| formula | symmetry | measured | method | result |
|---|---|---|---|---|
| ZnNiO2 | R-3m | - | r2SCAN+U | density 6.86 g/cm3; E_hull (compound itself excluded from the hull) 61 meV/atom |
| Li15FeO7N | Cm | - | r2SCAN | density 2.43 g/cm3; E_hull (compound itself excluded from the hull) 171 meV/atom; cohesive energy 3.82 eV/atom |
| V5Te4 | C2/m | - | r2SCAN+rVV10 | density 6.57 g/cm3; E_hull (compound itself excluded from the hull) 9 meV/atom; cohesive energy 4.41 eV/atom; electronic DOS g(EF) 0.03 per eV per atom |
| Zr4CoP | P4/mcc | - | r2SCAN | density 6.78 g/cm3; E_hull (compound itself excluded from the hull) 119 meV/atom; cohesive energy 5.75 eV/atom; electronic DOS g(EF) 0.98 per eV per atom |
| Rb3Ga13As10 | Pm-3 | - | r2SCAN+rVV10 | density 5.13 g/cm3; E_hull (compound itself excluded from the hull) 58 meV/atom; cohesive energy 3.17 eV/atom |
| Sr2GaSbO6 | I4/m | density = 6.22 g/cm³ (tetragonal) | r2SCAN | density 6.30 g/cm3; E_hull (compound itself excluded from the hull) -13 meV/atom; cohesive energy 5.07 eV/atom |
| CsPt4Si4 | I4/m | - | r2SCAN | density 10.06 g/cm3; E_hull (compound itself excluded from the hull) -25 meV/atom; cohesive energy 5.33 eV/atom; electronic DOS g(EF) 0.13 per eV per atom |
| NiAs2O4 | P42/mbc | - | r2SCAN+U | density 4.70 g/cm3; E_hull (compound itself excluded from the hull) -39 meV/atom |
| KGaGeSe4 | I-4 | KGaGeSe4 (monoclinic): density = 4.136 g/cm³ (calculated from X-ray cell) | r2SCAN+rVV10 | density 4.09 g/cm3; cohesive energy 3.44 eV/atom |
| Nb3C2 | Fddd | - | r2SCAN | density 7.66 g/cm3; E_hull (compound itself excluded from the hull) 21 meV/atom; cohesive energy 7.54 eV/atom; electronic DOS g(EF) 0.54 per eV per atom |
| NaCu2O4 | P2/c | - | r2SCAN | density 4.27 g/cm3; E_hull (compound itself excluded from the hull) 137 meV/atom; cohesive energy 3.64 eV/atom |
| AgV2O6 | P-1 | - | r2SCAN+U | density 4.86 g/cm3; E_hull (compound itself excluded from the hull) 7 meV/atom |
| Ag2Si2O5 | Pbcm | - | r2SCAN | density 4.31 g/cm3; E_hull (compound itself excluded from the hull) 69 meV/atom; cohesive energy 5.25 eV/atom |
| CdSnO2(OH)2 | Cm | - | r2SCAN | density 5.53 g/cm3; E_hull (compound itself excluded from the hull) 51 meV/atom; cohesive energy 3.92 eV/atom |
| LaIr2Zn2 | P4/mmm | - | r2SCAN | density 11.49 g/cm3; E_hull (compound itself excluded from the hull) 40 meV/atom; cohesive energy 4.78 eV/atom; electronic DOS g(EF) 0.46 per eV per atom |
| Ca2Tb2Se5 | P-3m1 | - | r2SCAN+rVV10 | density 5.37 g/cm3; E_hull (compound itself excluded from the hull) 51 meV/atom |
| Sr9Bi2Te6 | Cmc2_1 | - | r2SCAN+rVV10 | density 4.98 g/cm3; E_hull (compound itself excluded from the hull) 45 meV/atom; cohesive energy 3.93 eV/atom |
| MgZnO2 | Cmmm | - | SCAN | density 4.13 g/cm3 |
| Co3IrGe3Sb6Se3 | R-3 | - | r2SCAN+rVV10 | density 7.61 g/cm3; E_hull (compound itself excluded from the hull) 54 meV/atom; cohesive energy 3.98 eV/atom |
| Sr(HS2)(SH) | P21 | - | r2SCAN+rVV10 | density 2.83 g/cm3; E_hull (compound itself excluded from the hull) 76 meV/atom; cohesive energy 3.49 eV/atom |
| LaNi2Si2 | I4/mmm | - | r2SCAN | density 6.38 g/cm3; E_hull (compound itself excluded from the hull) -8 meV/atom; cohesive energy 5.28 eV/atom; electronic DOS g(EF) 0.71 per eV per atom |
| Mg3WN4 | I-42m | - | r2SCAN+rVV10 | density 5.06 g/cm3; E_hull (compound itself excluded from the hull) 39 meV/atom; cohesive energy 5.19 eV/atom |
| NiPd4Al | Cmmm | - | r2SCAN | density 10.18 g/cm3; E_hull (compound itself excluded from the hull) 6 meV/atom; cohesive energy 4.55 eV/atom; electronic DOS g(EF) 0.51 per eV per atom |
| yttrium metaborate | C2 | - | r2SCAN | density 3.05 g/cm3; E_hull (compound itself excluded from the hull) 37 meV/atom; cohesive energy 6.90 eV/atom |